Calculated properties

Formula & Space group & System & Functional & Result & experiment \\
\hline
Y$_2$PtSn & Amm2, orthorhombic & spin-unpolarized & r2SCAN & ρ$_{calc}$ 8.21 g/cm^3; cohesive energy (E$_{coh}$) 5.36 eV per atom; density of states at the Fermi energy 0.501 per eV per atom & - \\
Th$_2$WN$_3$ & Immm, orthorhombic & - & r2SCAN & ρ$_{calc}$ 12.63 g/cm^3; ΔE vs. competing phases 145 meV atom⁻¹; cohesive energy (E$_{coh}$) 7.10 eV per atom; density of states at the Fermi energy 0.34 per eV per atom & - \\
CrFeB$_2$ & I4$_1$md, tetragonal & - & PBE & ρ$_{calc}$ 6.53 g/cm^3; ΔE vs. competing phases 24 meV atom⁻¹; cohesive energy (E$_{coh}$) 5.82 eV per atom; density of states at the Fermi energy 0.51 per eV per atom & - \\
MnCrSbO$_6$ & P312, trigonal & - & PBE & ρ$_{calc}$ 5.76 g/cm^3; ΔE vs. competing phases 82 meV atom⁻¹; cohesive energy (E$_{coh}$) 4.82 eV per atom & - \\
Si$_2$BON$_3$ & P2$_1$/m, monoclinic & - & r2SCAN & ρ$_{calc}$ 2.83 g/cm^3; ΔE vs. competing phases 183 meV atom⁻¹; cohesive energy (E$_{coh}$) 6.19 eV per atom & - \\
Ac$_2$PtSi$_3$ & P6/mmm, hexagonal & - & r2SCAN & ρ$_{calc}$ 8.56 g/cm^3; cohesive energy (E$_{coh}$) 5.47 eV per atom; density of states at the Fermi energy 0.516 per eV per atom & - \\
U$_2$N$_2$S & P$\bar{3}$m1, trigonal & - & r2SCAN & ρ$_{calc}$ 10.49 g/cm^3; cohesive energy (E$_{coh}$) 6.58 eV per atom; density of states at the Fermi energy 0.81 per eV per atom & - \\
NaLiO & P-43m & - & r2SCAN & ρ$_{calc}$ 2.33 g/cm^3; ΔE vs. competing phases 98 meV atom⁻¹; cohesive energy (E$_{coh}$) 3.40 eV per atom & - \\
IrIn$_3$ & P4$_2$/mnm, tetragonal & - & r2SCAN & ρ$_{calc}$ 9.91 g/cm^3; ΔE vs. competing phases -36 meV atom⁻¹; cohesive energy (E$_{coh}$) 3.85 eV per atom; density of states at the Fermi energy 0.19 per eV per atom & - \\
PmZnSbO & P4/nmm, tetragonal & - & PBEsol & ρ$_{calc}$ 7.27 g/cm^3 & - \\
Na2La3O(BO3)3 & Cm & - & r2SCAN & ρ$_{calc}$ 4.33 g/cm^3; ΔE vs. competing phases 63 meV atom⁻¹; cohesive energy (E$_{coh}$) 6.41 eV per atom & - \\
TlCrMo$_2$O$_8$ & P$\bar{3}$, trigonal & - & r2SCAN & ρ$_{calc}$ 4.82 g/cm^3; ΔE vs. competing phases 5 meV atom⁻¹; cohesive energy (E$_{coh}$) 5.36 eV per atom & - \\
neptunium arsenide (NpAs) & Fm$\bar{3}$m, cubic & - & PBE & ρ$_{calc}$ 10.45 g/cm^3; ΔE vs. competing phases -96 meV atom⁻¹; cohesive energy (E$_{coh}$) 4.78 eV per atom; density of states at the Fermi energy 3.93 per eV per atom & - \\
LiVO2F2 & P2/c & - & r2SCAN+U & ρ$_{calc}$ 3.35 g/cm^3; ΔE vs. competing phases 36 meV atom⁻¹ & - \\
TaNi$_2$Be & Fm$\bar{3}$m, cubic & - & r2SCAN+rVV10 & ρ$_{calc}$ 10.81 g/cm^3; ΔE vs. competing phases 157 meV atom⁻¹; cohesive energy (E$_{coh}$) 5.73 eV per atom; density of states at the Fermi energy 0.82 per eV per atom & - \\
V$_2$CoB$_5$ & Cmcm, orthorhombic & - & PBE & ρ$_{calc}$ 5.70 g/cm^3; ΔE vs. competing phases -1 meV atom⁻¹; cohesive energy (E$_{coh}$) 6.55 eV per atom; density of states at the Fermi energy 0.41 per eV per atom & - \\
CrSn$_2$ & C2/c, monoclinic & - & PBE & ρ$_{calc}$ 7.80 g/cm^3; ΔE vs. competing phases 131 meV atom⁻¹; cohesive energy (E$_{coh}$) 3.36 eV per atom; density of states at the Fermi energy 0.83 per eV per atom & - \\
Ti$_2$Br$_3$F$_3$ & Amm2, orthorhombic & - & r2SCAN+rVV10 & ρ$_{calc}$ 3.61 g/cm^3; ΔE vs. competing phases 44 meV atom⁻¹; cohesive energy (E$_{coh}$) 4.63 eV per atom & - \\
NaGeP & P63mc & - & rev-vdW-DF2 & ρ$_{calc}$ 3.22 g/cm^3; ΔE vs. competing phases -25 meV atom⁻¹ & - \\
(PSBr$_3$)$_2$(Br$_2$) & P$\bar{1}$, triclinic & - & r2SCAN+D4 & ρ$_{calc}$ 3.20 g/cm^3; ΔE vs. competing phases 44 meV atom⁻¹ & - \\
Zr2Ni2Sn & P4/mbm & no spin & r2SCAN & ρ$_{calc}$ 8.14 g/cm^3; cohesive energy (E$_{coh}$) 5.38 eV per atom; density of states at the Fermi energy 0.46 per eV per atom & - \\
ZrNbIr$_2$Sn$_2$ & R3m, rhombohedral & - & r2SCAN & ρ$_{calc}$ 10.80 g/cm^3; ΔE vs. competing phases 15 meV atom⁻¹; cohesive energy (E$_{coh}$) 6.21 eV per atom; density of states at the Fermi energy 1.11 per eV per atom & - \\
ramsdellite TiO2 & Pnma & - & r2SCAN+rVV10 & ρ$_{calc}$ 3.98 g/cm^3; ΔE vs. competing phases 63 meV atom⁻¹; cohesive energy (E$_{coh}$) 6.86 eV per atom & density = 3.87 g/cm³ (TiO2-R (ramsdellite)); TiO2 (phase not stated): cohesive energy = 1916 kJ/mol (atomization enthalpy from thermochemical formation enthalpies) \\
CsAcCdTe3 & Cmcm & - & r2SCAN & ρ$_{calc}$ 5.51 g/cm^3; ΔE vs. competing phases -12 meV atom⁻¹; cohesive energy (E$_{coh}$) 3.41 eV per atom & - \\